r²SCAN+rVV10 on rev-vdW-DF2 geometries predicts that an ordered monolayer of the amine C6H7N (R-NH2 → RNH2*, R = phenyl) on bare Ir(111) (3.93 molecules per nm², 2 per cell) (remark: not checked against measurements) has a work function of the uncoated surface of 5.64 eV. optB88-vdW on rev-vdW-DF2 geometries predicts that an ordered monolayer of the sulfonic acid C6H6O3S (R-SO3H → RSO3* + ½ H2, R = phenyl) on bare RuAl(110) (3.19 molecules per nm², 2 per cell) (remark: not checked against measurements; r2SCAN+rVV10's magnetism here may be an artefact; noisy by about 0.05 eV) has a work function of the uncoated surface of 4.92 eV. optB88-vdW on rev-vdW-DF2 geometries gives an ordered monolayer of the thiol C11H24OS (R-SH → RS* + ½ H2, R = 11-hydroxyundecyl) on clean Al(111) (areal density 4.15 nm⁻², 2-molecule supercell) (remark: not checked against measurements; noisy by about 0.05 eV) a work function of the uncoated surface of 4.21 eV. optB88-vdW on rev-vdW-DF2 geometries predicts that an ordered monolayer of the carboxylic acid C19H38O2 (R-COOH → RCOO* + H*, R = octadecyl, H* on a surface anion) on clean RuO₂(110) surface (areal density 2.55 nm⁻², 1-molecule supercell) (remark: not checked against measurements; r2SCAN+rVV10's magnetism here may be an artefact; noisy by about 0.05 eV) has a work function of the uncoated surface of 5.75 eV. optB88-vdW on rev-vdW-DF2 geometries predicts that an ordered monolayer of the carboxylic acid C11H5F17O2 (R-COOH → RCOO* + ½ H2, R = 1H,1H,2H,2H-perfluorodecyl) on bare CoSi2(111), ending in a Si-Co-Si trilayer (areal density 2.34 nm⁻², 2-molecule supercell) (remark: not checked against measurements; noisy by about 0.05 eV) has a work function of the uncoated surface of 5.32 eV. optB88-vdW on rev-vdW-DF2 geometries predicts that an ordered monolayer of the sulfonic acid C4H10O3S (R-SO3H → RSO3* + ½ H2, R = butyl) on clean Ag(111) (areal density 3.97 nm⁻², 2-molecule supercell) (remark: not checked against measurements; noisy by about 0.05 eV) has a work function of the uncoated surface of 4.81 eV. optB88-vdW on rev-vdW-DF2 geometries predicts that an ordered monolayer of the sulfonic acid C8H18O3S (R-SO3H → RSO3* + ½ H2, R = octyl) on bare Ni(111) (3.85 molecules per nm², 1 per cell) (remark: not checked against measurements; noisy by about 0.05 eV) has a work function of the uncoated surface of 5.39 eV. optB88-vdW on rev-vdW-DF2 geometries predicts that an ordered monolayer of the carboxylic acid C7H6O2 (R-COOH → RCOO* + ½ H2, R = phenyl) on bare Ti(0001) (3.37 molecules per nm², 1 per cell) (remark: not checked against measurements; r2SCAN+rVV10's magnetism here may be an artefact; noisy by about 0.05 eV) has a work function of the uncoated surface of 4.58 eV. optB88-vdW on rev-vdW-DF2 geometries gives an ordered monolayer of the thiol C11H22S (R-SH → RS* + ½ H2, R = undec-10-enyl) on bare Au(111) (3.92 molecules per nm², 2 per cell) (remark: not checked against measurements; noisy by about 0.05 eV; without the herringbone reconstruction) a work function of the uncoated surface of 5.51 eV. optB88-vdW on rev-vdW-DF2 geometries predicts that an ordered monolayer of the phosphonic acid C6H2F5O3P (R-PO(OH)2 → RPO3H* + ½ H2, R = pentafluorophenyl) on clean Mo(110) (areal density 3.58 nm⁻², 2-molecule supercell) (remark: not checked against measurements; noisy by about 0.05 eV) has a work function of the uncoated surface of 4.84 eV. optB88-vdW on rev-vdW-DF2 geometries predicts that an ordered monolayer of the carboxylic acid C8H8O2 (R-COOH → RCOO* + ½ H2, R = benzyl) on clean TiN(100) surface (areal density 4.48 nm⁻², 2-molecule supercell) (remark: not checked against measurements; noisy by about 0.05 eV) has a work function of the uncoated surface of 3.18 eV. optB88-vdW on rev-vdW-DF2 geometries gives an ordered monolayer of the amine C12H27N (R-NH2 → RNH2*, R = dodecyl) on clean ZrN(100) surface (areal density 3.82 nm⁻², 2-molecule supercell) (remark: not checked against measurements; noisy by about 0.05 eV) a work function of the uncoated surface of 2.70 eV. r²SCAN+rVV10 on rev-vdW-DF2 geometries gives an ordered monolayer of the amine C4H11N (R-NH2 → RNH2*, R = butyl) on clean tetragonal W₂N(001) with the β-Mo₂N structure (areal density 3.64 nm⁻², 2-molecule supercell) (remark: not checked against measurements) a work function of the uncoated surface of 3.92 eV.